DFT results

Task: estimate the HSE06 result for NaAg2 in Fd-3m (DFT-r2SCAN optimised crystal structure).
Answer: average Fermi velocity 11.6 ×10⁵ m/s

Q: What does r2SCAN + spin-orbit coupling give for LuPd2Si2 in I4/mmm (DFT-r2SCAN optimised crystal structure)?
A: The average Fermi velocity is 7.00 ×10⁵ m/s.

Task: estimate the r2SCAN result for SrZn11 in I41/amd (DFT-r2SCAN optimised crystal structure).
Answer: average Fermi velocity 8.66 ×10⁵ m/s

Task: estimate the r2SCAN + spin-orbit coupling result for Ba2Nb5O9 in P4/mmm (DFT-r2SCAN optimised crystal structure).
Answer: average Fermi velocity 5.84 ×10⁵ m/s

Q: What does LAK give for B13C2 in R-3m (r2SCAN structure)?
A: The average Fermi velocity is 3.93 ×10⁵ m/s.

Q: What does r2SCAN + spin-orbit coupling give for SrIrGe3 in I4mm (r2SCAN structure)?
A: The average Fermi velocity is 6.37 ×10⁵ m/s.

Task: estimate the HSE06 result for ZrCu5 in F-43m (r2SCAN structure).
Answer: average Fermi velocity 4.93 ×10⁵ m/s

Task: estimate the LAK result for SrCu2Ge2 in I4/mmm (DFT-r2SCAN optimised crystal structure).
Answer: average Fermi velocity 9.03 ×10⁵ m/s

Q: What does PBEsol give for CdPd3O4 in Pm-3n (DFT-r2SCAN optimised crystal structure) (remark: it has a gap, or nearly one, in some functional, so may be no metal)?
A: The average Fermi velocity is 2.11 ×10⁵ m/s.

Task: estimate the r2SCAN + spin-orbit coupling result for L21 Ni2CuSn (DFT-r2SCAN optimised crystal structure) (remark: the lattice has imaginary phonons at 295 K in one or more functionals).
Answer: average Fermi velocity 6.78 ×10⁵ m/s

Task: estimate the PBEsol result for Pd2As in Cmc21 (r2SCAN-optimized geometry with lattice parameters a < c < b).
Answer: average Fermi velocity 4.23 ×10⁵ m/s

Task: estimate the HSE06 result for Lu5Si3C in P63/mcm (DFT-r2SCAN optimised crystal structure).
Answer: average Fermi velocity 3.28 ×10⁵ m/s